With PBEsol with a finer k-mesh on r2SCAN+rVV10 geometries, we obtain for ferroelectric orthorhombic (Pca2_1) Hf0.5Zr0.5O2(111) sandwiched between short-circuited Ir(111) electrodes (6 cation planes thick, ordered alloy, fcc Ir strained to fit the film, abrupt single-domain model, polarization counted from cubic fluorite, polarized from bottom to top, with one O vacancy just above cation plane 5 from the bottom (by its place in the cubic fluorite), on a site that is threefold in the bulk, one per 45 Å², neutral cell) (remark: not checked against measurements; the vacancy moved to another sort of site, and these values are for that one) a ΔE_vac (ref. O2, 0 K, uncorrected) of 3.10 eV.

With ωB97M-V/SMD//B3LYP-D4, we obtain for the aqueous cleavage of the Al-O bond of Al(OH)2(H2O)-OSi(OH)3 (a cluster model of a silicate of Al) by HF2⁻ (3 further explicit waters, etchant at 1 mol/L, a path on which the metal first binds the new group) (remark: this method missed its lab check; includes the metal's uptake of water; the metal may hold too few waters; forms with a further bridge, which can be much lower, were left out) an E_elec(RC) rel. to isolated reactants of -113.5 kJ mol⁻¹.

Calculations on Li on Ga's site next to a vacancy of N in wurtzite GaN (P63mc) (charge -1, atom: Ga with 3 N at 1.96 to 1.97 Å, 1.9 Å from the defect) with PBEsol ΔSCF on r2SCAN geometries (remark: such values missed their lab check, which had only other elements) yield a Ga 2p core-level shift (CLS) referenced to the ideal bulk crystal of -0.16 eV.

With r2SCAN+rVV10, we obtain for an N atom (bonded to 2 C and Ti, and to Ga of the surface; one of 2 alike) of intact adsorbed Ti(NMe2)4 on clean GaAs(110) (coverage 0.74 per nm²) a nitrogen–carbon bond length of 1.47 Å, a nitrogen–titanium bond length of 2.14 Å, a N(adsorbate)-Ga(surface) bond distance of 2.08 Å and a Δz above the uppermost heavy atom of the adsorbate-free surface of 1.7 Å.

Calculations on a Mn dopant on a Zr site (Mn_Zr) in monoclinic ZrO2 (P2_1/c) (charge +2, spin 1/2, about C1 symmetry, nucleus: O with 1 Mn at 2.00 Å and 2 Zr at 2.33 to 2.50 Å, 2.0 Å from the atom with the most spin) with r2SCAN on HSE06 geometries (remark: the ground state is unsure; may be spin-contaminated; in a test radical the isotropic part was over 25% off the all-electron value) yield an isotropic part of the ¹⁷O hyperfine tensor of 105 MHz and an anisotropic ¹⁷O hyperfine coupling constant b (A∥ = a + 2b) of 115 MHz.

With r2SCAN meta-GGA, we obtain for O on N's site with added H near the interface of Si3N4 on the polar faces of GaN (1.4 Å into the GaN from interface 1, the Ga face, (0001), of GaN against Si3N4) (remark: one site in one model; a metastable level in HSE06; includes a wider rearrangement of the stack; the same calculation in HSE06 missed its lab check) a trap energy E_T − E_V for the +1/0 transition, with respect to the GaN valence band of 0.15 eV.

With ωB97X-D3(BJ), we obtain for the bimolecular gas-phase abstraction step Br + AlH(CH3)2 → Al(CH3)2 + HBr a reaction entropy change ΔS at 298 K and a pressure of 1 bar of 17.5 J/(mol K) and a ZPE contribution to the enthalpy of reaction of -3.0 kJ mol⁻¹.

Calculations on near-interfacial C-site O in the SiO2/4H-SiC(11-20) system (2.5 Å into the 4H-SiC from interface 1) with HISS (remark: one site in one model; shallow levels aren't counted) yield a stable charge state q at E_F = E_V (4H-SiC) of 2 e and a defect charge state with the Fermi level at the conduction band edge of 4H-SiC of 0.00 e.